Computed values

Within vdW-DF2, SiH4 on p(2×2)-O/Ir(111), 0.25 ML O in fcc hollows (0.98 intact molecules per nm²) (remark: at best metastable, as a reacted form is lower in r2SCAN+rVV10) is found to have a shortest H(adsorbate)-Ir(surface) bond length of 1.89 angstrom.